Computed values

Compound	Space group	Case	Theory	Remark	Heat of formation [eV atom⁻¹]
ZnAg2C2O6	#147	-	DFT (LDA)	doubtful: it includes the strain energy of another functional's geometry	-1.15
intermetallic Au6In2Ag	#12	-	DFT-PBEsol	-	-0.11
Ge4SeTe3	#8	-	DFT-HSE06	-	-0.08
NaSrSbCl6	#149	-	DFT-r2SCAN	-	-1.82
La2Mn2Al2C (lanthanum manganese aluminum carbide)	#12	-	DFT-r2SCAN	-	-0.29
HfSeBr2	#160	-	DFT-PBEsol	doubtful: it relaxed to a cell whose proportions differ from the given one's by over 8%	-0.88
intermetallic Ti3Ru2Cu	#139	I4/mmm-ordered, unlike-pair fraction 67%	PET-OMAD-S (machine-learned potential)	-	-0.48
NbTiMoTe6 (niobium titanium molybdenum telluride)	#156	-	DFT (LDA)	doubtful: it includes the strain energy of another functional's geometry	-0.37
In2Al3AsSb4	#160	-	DFT-r2SCAN	-	-0.29
intermetallic Ba5Sr3Ca2Zn2	#44	-	DFT-r2SCAN	-	-0.05
BaMn2Si2 (barium manganese silicide)	#139	-	DFT-HSE06	doubtful: it relaxed to a cell whose proportions differ from the given one's by over 8%	-0.38
InGa2Al2P5	C2221	-	DFT-PBEsol	doubtful: it relaxed to a cell whose proportions differ from the given one's by over 8%	-0.42
intermetallic TaRu4Al3	#123	-	AM05	-	-0.67
K2NaUF6 (potassium sodium uranium fluoride)	#225	-	SevenNet-0 (machine-learned potential)	-	-2.97
Sr2Mn4Si3Ge	#38	-	PET-OMat-S (machine-learned potential)	-	-0.33
intermetallic Re5Fe	#65	-	DFT-PBEsol	-	0.07
intermetallic La2Rh4CoBi3	#115	-	DFT-r2SCAN	-	-0.50
BaTiAs2O8	#147	-	DFT-PBEsol	-	-2.08
AlSbSe2Te	#156	-	RPA@r2SCAN	-	-0.54
Sb4TeSe3I4	#156	-	r2SCAN+D4	-	-0.42
Hf2OsPdP2 (hafnium osmium palladium phosphide)	#115	-	DFT-HSE06	-	-0.84
Ga3AlAs4	Cm	-	PBEsol+D3	doubtful: it includes the strain energy of another functional's geometry	-0.33
RuGaF6 (ruthenium gallium fluoride)	#148	-	DFT-PBEsol	-	-2.03
LaYO3	Imma	-	DFT-PBEsol	-	-3.55